First-principles data

Calculations on Cu3NiO6 [Cmmm] with r2SCAN+DMFT at 600 K (remark: with mostly assumed scattering) yield a κ_e(600 K) from paramagnetic DMFT of 16.0 W/m·K and a paramagnetic-state power factor at 600 K from dynamical mean-field theory of 0.1 μW/(cm K²).
With r²SCAN, we obtain for NdZn2Ga2 [I4/mmm] an Allen-Dynes logarithmic average frequency ω_ln calculated with the r2SCAN functional of 12.7 meV and an electron–phonon coupling constant times mean square phonon energy in r2SCAN of 82 meV².
With r2SCAN+rVV10, we obtain for PdIn [P63/mmc] a net transport spin polarization along the majority-spin direction of 0.00 %, a root mean square Fermi velocity of 10.81 10⁵ m/s, a lowest intraband plasma frequency over all polarization directions of 5.06 eV, an electron mean free path–resistivity product λρ_0 of 10.9 10⁻¹⁶ Ω m², a minimum ρλ over the transport axes of 8.9 10⁻¹⁶ Ω m² and a (ρλ)_max (worst axis) of 20.6 10⁻¹⁶ Ω m².
With r2SCAN+U, we obtain for B-divanadium pentoxide a mass per unit volume of 4.23 g/cm3. In the lab, V2O5 (Pmmn) shows a density of 3.357 g/cm³.